Computed values

F diffusion toward the bulk at the tetragonal MoSi2(112) surface with Si termination, F overlayer of areal density 4.8 nm⁻² (4 atoms per cell), most weakly held atom penetrating from its optimal site on the surface to its optimal site no more than 2.15 Å beneath it, remainder left adsorbed / rev-vdW-DF2 + harmonic transition-state theory (remark: not checked against measurements; the highest saddle may be that of a move along the surface; the saddle leads to a state with a displaced host atom) / log₁₀[k(200 °C)/s⁻¹] -37.9 / log₁₀[k(300 °C)/s⁻¹] -29.1 / log₁₀[k(400 °C)/s⁻¹] -22.9
uncovered (111) face of rhodium, band of the rock of CH3 bonded to C (mixed with the twist of CH2 bonded to C and Zn; the 3rd highest in wavenumber of 4 such; 3 modes per cell) at the reacting site after the step ZnEt2 → ZnEt* + Et*, 1.0 nm² per periodic cell / r²SCAN+rVV10 (remark: such values missed their lab check in r2SCAN+rVV10; the product may have lower forms) / harmonic vibrational frequency of the band's lowest mode 902 cm^-1 / upper end of the band's harmonic frequency range 934 cm^-1
otherwise H-covered Si(001)-2×1, band of the antisymmetric Ge-H stretch of GeH3 bonded to Si (2 modes per cell) at the reacting site after the step Ge2H6(g) → GeH3* + GeH3* (at the two atoms of one dimer (bare Si and bare Sn)), 2.4 nm² cell / r²SCAN+rVV10 (remark: the product may have lower forms) / intensity-weighted harmonic frequency ΣI_iω_i/ΣI_i 2131 cm^-1 / 0→1 transition wavenumber (Morse oscillator estimate) 2054 cm^-1 / harmonic frequency of the deuterated isotopologue (D replacing H) 1519 cm^-1
a-SiO2 slab carrying 1.4 free OH per nm² of surface, etch step (*O)2SiF2 + Cl2(g) → (*O)SiClF2 + *OCl (Cl2 breaking the Si-O back bond; once the site has reacted with 1 HF), Si center, neighbors before reaction F (1.58 Å), F (1.58 Å), O (1.59 Å) and O (1.61 Å), scission of the 1.61 Å bond, 1.45 nm² cell / r²SCAN+rVV10 (remark: not checked against measurements; one patch of a glass that a learned potential made; one site of one small amorphous model; other bonds change too; the surface is metastable, as it has a lower form) / relative energy of the product (separated reactants = 0) 0.53 eV
wurtzite GaN in P63mc, Mn on Ga's site next to a vacancy of Ga, charge 0, spin 5/2, about Cs symmetry, nucleus: Mn with 4 N at 1.72 to 1.98 Å, part of the defect and with the most spin / r²SCAN on HSE06 geometries (remark: not checked against measurements; may be spin-contaminated) / e²Qq/h (⁵⁵Mn) 63.1 MHz
amorphous oxide of In and Ga in the atomic ratio 1:5, O atom (bonded to 3 Ga; 3.12 Å from the defect) at an O vacancy (charge 0; the missing O was bonded to 3 Ga; nearest metals Ga at 1.5 Å, Ga at 1.6 Å, Ga at 2.3 Å, In at 3.5 Å and Ga at 3.7 Å) / HSE06 on r²SCAN geometries (remark: such values missed their lab check; a learned potential made the glass) / nuclear quadrupole coupling constant C_Q of ¹⁷O 6.23 MHz
alpha-Al2O3, Zr–Ge defect pair (ZrAl–GeAl), charge +1, spin 1/2, about C3 symmetry, nucleus: Al with 6 O at 1.82 to 2.03 Å, 3.76 Å from the atom with the most spin, mean of 3 alike / HSE06 (remark: this charge is never the stable one; the isotropic part lacks core polarization) / ²⁷Al principal hyperfine constant Aii (smallest in magnitude) 6.91 MHz / ²⁷Al principal hyperfine constant Aii (middle in magnitude) 7.33 MHz / ²⁷Al principal hyperfine constant Aii (largest in magnitude) 9.90 MHz
cubic ordered Mg0.75Cd0.25Te in P-43m, Sb-for-Cd substitution (SbCd), chemically ordered alloy / HSE06 / photoluminescence linewidth at 300 K for recombination of a valence-band hole with the defect in charge state 0 0.50 eV
reaction Al(CH3CH(CH2)CH3)2* + Ni(tmeda)Cl2* → Al(CH3CH(CH2)CH3)2Cl* + Ni(tmeda)Cl* on Al-terminated Ni2Al3(10-11), tmeda: tetramethylethylenediamine / harmonic transition-state theory on RPBE//rev-vdW-DF2 (remark: only an estimate, as no saddle converged) / log10 of the forward rate constant in s⁻¹ at 200 °C, per site at unit coverages -5.2 / log10 of the forward rate constant in s⁻¹ at 300 °C, per site at unit coverages -2.4 / log10 of the forward rate constant in s⁻¹ at 400 °C, per site at unit coverages -0.4 / log10 of the reverse rate coefficient in s⁻¹ per surface site at 300 °C, for unit coverages of the reacting species -6.7
amorphous phase of GeSe, reaction Ge-Se + CH3OH → Ge-OCH3 + H-Se of one molecule with one Ge-Se bond, at one 2.58 Å bond picked as typical, with the attacked Ge bonded to 2 Se and 1 Ge, and the leaving Se to 3 Ge at angles of 92° and 93° to the bond / PBE0-D3(BJ) on r²SCAN+rVV10 geometries (remark: barely checked against measurements; a learned potential made the glass; other bonds change too; probably about 0.2 eV too low, to judge by coupled cluster on molecules) / activation energy Ea from the lowest-energy pre-reaction state at the bond 2.03 eV
cubic TaC in Fm-3m, vacancy-mediated migration of Cd, occupying the C lattice site, associated with a missing C atom / optB86b-vdW on r²SCAN geometries (remark: the same calculation in r2SCAN missed its lab check) / activation energy for diffusion with a frozen-in vacancy concentration 3.03 eV
α-AlF3(11-20), reaction Al* + 3 F* + C2H6(g) → Al vacancy + AlF2(C2H5)(g) + HF(g) at a top Al atom (originally bonded to 5 F), 1.39 nm² cell / rev-vdW-DF2//r²SCAN+rVV10 (remark: r2SCAN+rVV10 missed its lab check on which materials etch) / overall reaction energy per removed atom 5.28 eV
bare TiN(100), ordered monolayer of the thiol C12H23F3S (R-SH → RS* + ½ H2, R = 12,12,12-trifluorododecyl), 4.48 molecules per nm², 2 per cell / BEEF-vdW on rev-vdW-DF2 geometries (remark: this kind of calculation missed its lab check; such changes were mostly too negative) / overlayer-induced change in work function ΔW 2.91 eV
gaseous Si(CF3)Cl, name: chloro(trifluoromethyl)silicon / binary-encounter-Bethe (BEB) theory on Hartree-Fock orbitals with an ωB97M-V threshold (remark: this method missed its lab check) / peak electron-impact TICS 9.81 Å²
hydrogenated a-Si containing 10 atomic percent hydrogen (represented by H12Si108), reaction Si-Si + CH3OH → Si-OCH3 + H-Si of one molecule with one Si-Si bond, at one 2.43 Å bond picked for a low product, with the attacked Si bonded to 4 Si, and the leaving Si to 4 Si at angles of 62°, 91° and 119° to the bond, in the product / r²SCAN+rVV10 (remark: a learned potential made the glass) / attacked silicon to leaving silicon distance 3.32 Å / Si(attacked)–O(molecule) distance 1.68 Å / d(O_molecule–H_transferred) 4.81 Å / distance d(Si–H) between the leaving and transferred atoms 1.50 Å
a-In–Ga–Zn–O with cation ratio In:Ga:Zn = 1:3:2, Ga atom (bonded to 4 O; 3.83 Å from the defect) at an O vacancy (charge 0; the missing O was bonded to 1 In and 2 Zn; nearest metals Zn at 1.8 Å, In at 1.8 Å, Zn at 1.8 Å, In at 3.4 Å and In at 3.4 Å) / HSE06 on r²SCAN geometries (remark: such values missed their lab check; a learned potential made the glass) / ⁷¹Ga quadrupolar coupling constant C_Q 10.3 MHz
the aqueous cleavage of the Si-O bond of SiH2(GeH3)-OH (a cluster model of SiGe) by HF2⁻, 3 further explicit waters, etchant at 1 mol/L, associative path / ωB97M-V/C-PCM//B3LYP-D4 (remark: this method missed its lab check; rough, as its top isn't a saddle) / Gibbs energy of activation at 25 °C taken as the largest increase from the reactants or any preceding minimum 55.0 kJ mol⁻¹ / decadic logarithm of the Eyring–Polanyi rate per bond in s⁻¹ at 25 °C with etchant at 1 mol dm⁻³ 3.2
Ru(10-10) with a terrace Cl density of 1.1 per nm², etch step *RuCl3 + *Cl → RuCl4(g) (the Ru is an adatom, and takes Cl from the terrace), 0.92 nm² slab cell / rev-vdW-DF2//r²SCAN+rVV10 (remark: not checked against measurements; a structure isn't fully relaxed; its electronic state is in doubt; r2SCAN+rVV10's magnetism here may be an artefact; the open-shell product is less sure) / reaction energy to the separated products 8.19 eV / desorption energy of the gaseous reaction product 7.64 eV
w-AlN, Mn-for-Al substitution (MnAl), charge 0, spin 2, about C3v symmetry, nucleus: Al with 4 N at 1.89 to 1.90 Å, 4.35 Å from the atom with the most spin, mean of 3 alike / PBEsol on HSE06 geometries / aluminum-27 nuclear quadrupole coupling eQV_zz/h 1.52 MHz / local spin population from Voronoi analysis 0.000 electrons
gas-phase abstraction Ni(Me-amd)2 + CH3 → Ni(CH3NC(CH3)NCH2)(Me-amd) + CH4, Me-amd: N,N'-dimethylacetamidinate / ωB97X-D3(BJ) (remark: spin-contaminated) / first product's Hirshfeld charge on nickel 0.20 e
Ni(iPr-amd)2 adsorbed on Al/Ni-terminated NiAl(110) precovered with 3.0 C2H5 per nm², 1.64 nm² cell, iPr-amd: N,N'-diisopropylacetamidinate / rev-vdW-DF2 (remark: this method missed its lab check on clean surfaces) / Ead (negative = bound) -1.36 eV / E_ads − E_ads(clean surface), positive if weaker 0.71 eV
interstitial Sc atom in a-SiC:H with 42% H, energetically preferred site of each cell, arithmetic mean over cells / DD-PBE0 on r²SCAN geometries (remark: not checked against measurements; the glass is a bond-switching model; charge or spin leaves the guest in some cells; a charge between them is left out, as it didn't stay on the guest) / trap level Et − Ev (+3/+1) 0.33 eV
Ruddlesden-Popper-type Ba4Sn3O10, I4/mmm space group, no applied stress, a ≤ b in the frame of the ideal RP cell / PBEsol (remark: the same calculation in r2SCAN+rVV10 missed its lab check) / fraction of the a-axis ionic permittivity due to the soft mode 0.45 / fractional soft-mode contribution to ε_ion along b 0.45
SiO2 on the polar faces of 4H-SiC (model 4), regular C-C bond with added 2 F (charge -2; 0.2 Å into the amorphous SiO2 from the interface at the Si face (0001) of 4H-SiC; nearest its centre are H at 0.6 Å, C at 1.2 Å and F at 1.4 Å) in a stack / PBEsol on HSE06 geometries (remark: atoms' shifts narrowly missed their lab check; one small model of the interface; the passivant doesn't stay bonded at the defect) / defect-induced initial-state O 1s binding-energy shift for one atom 3.2 Å from the defect center (lower-valued of 2 site types at that distance) -1.25 eV / defect-induced ΔEB(O 1s) (initial state, one atom 3.2 Å from the defect center, higher of 2 distinct values there) -1.01 eV / defect-induced Si 2p core-level binding-energy shift without final-state effects, for an individual atom 3.2 Å from the defect centre -0.81 eV / defect-induced initial-state O 1s binding-energy shift averaged over 2 atoms 3.4 Å from the defect center (lower-valued of 2 site types at that distance) -1.60 eV / defect-induced ΔEB(O 1s) (initial state, one atom 3.4 Å from the defect center, higher of 2 distinct values there) -1.49 eV / defect-induced C 1s core-level binding-energy shift without final-state effects, for an individual atom 3.4 Å from the defect centre -1.09 eV
gaseous TePhCl, name: chloro(phenyl)tellurium / binary-encounter-Bethe (BEB) theory on Hartree-Fock orbitals with an ωB97M-V threshold (remark: not checked against measurements) / total electron impact ionisation cross-section at 10 eV 0.688 Å² / total electron impact ionisation cross-section at 12 eV 2.01 Å² / total electron impact ionisation cross-section at 15 eV 4.50 Å² / total electron impact ionisation cross-section at 20 eV 8.93 Å² / total electron impact ionisation cross-section at 30 eV 15.0 Å² / total electron impact ionisation cross-section at 50 eV 19.7 Å²
gaseous AlCl3(CO), name: carbonyltrichloroaluminium / binary-encounter-Bethe (BEB) theory on G0W0 levels//ωB97X-D3(BJ) (remark: not checked against measurements) / total electron impact ionisation cross-section at 100 eV 14.7 Å² / total electron impact ionisation cross-section at 200 eV 11.4 Å² / total electron impact ionisation cross-section at 500 eV 6.61 Å² / total electron impact ionisation cross-section at 1000 eV 3.98 Å²
bare cubic TaN(100), distorted, C atom (bonded to 3 H and C; one of 8 alike) of intact adsorbed Ti(OiPr)4, coverage 0.65 per nm² / RPBE ΔSCF on r²SCAN+rVV10 geometries (remark: not checked against measurements; the thin slab distorts; the surface is metastable, as it has a lower form; the slab is probably too thin, so it may be 0.4 eV off; the hole is probably overscreened in this small cell) / core-level C 1s binding-energy shift (relative to C bonded to 3 H and C in gaseous Ti(OiPr)4, after adding the adsorbate-free surface's work function) -1.19 eV
hydrogen adatom on iodine-precovered molybdenum (321) (6.3 × 10¹⁴ I atoms/cm²), slab cell with a surface area of 1.11 nm² / rev-vdW-DF2 (remark: this method missed its lab check on clean surfaces) / energy of formation from H2(g) -0.60 eV / E_ads − E_ads(clean surface), positive if weaker 0.16 eV
CH3CH2I* dissociation to C2H5* and I* on Ir(111) with 1.9 preadsorbed methylcyclopentadienyl groups per nm², slab cell with a surface area of 1.61 nm² / harmonic transition-state theory on rev-vdW-DF2 (remark: this method missed its lab check on clean surfaces' barriers; any barrier to entering the layer is left out; further bonds break past the saddle) / log10 of the reactive sticking coefficient at 300 °C, neglecting site blocking by the layer 0.0
beta-Ga2O3 in C2/m, Mg–C defect pair (MgGa–CO), charge +2, spin 1/2, on the O site with 3 Ga at a mean 1.91 Å and the Ga site with 6 O at a mean 2.00 Å, about C1 symmetry, nucleus: Mg with 5 O at 1.95 to 2.11 Å, part of the defect, 3.64 Å from the atom with the most spin / DD-PBE0 on HSE06 geometries (remark: the isotropic part lacks core polarization) / A_iso(²⁵Mg) -0.02 MHz / anisotropic ²⁵Mg hyperfine coupling constant b (A∥ = a + 2b) -0.14 MHz
ordered Hf0.5Zr0.5O2 in Pc, Y–W defect pair (YHf–WHf), atomically ordered alloy, global-minimum geometry for each charge state q / HSE06 (remark: the supercell may bias an open shell's anisotropy; its two charges lie on unlike sites or axes; it may have changed its form; not checked against measurements) / Fermi level above EV at which the stable charge state changes between 0 and -1, with +2% biaxial strain in the (001) plane 3.704 eV
F on O's site in amorphous Ga-Zn oxide (Ga:Zn = 1:2), at an O site originally bonded to Ga at 1.86 Å, Ga at 1.88 Å, Zn at 1.96 Å / DD-PBE0 (remark: a learned potential made the glass; not checked against measurements; one site in one model) / Fermi level, counted upwards from the conduction band minimum, at which the ion takes two electrons and parts into a neutral O vacancy and a distant ion (charge +1) -0.33 eV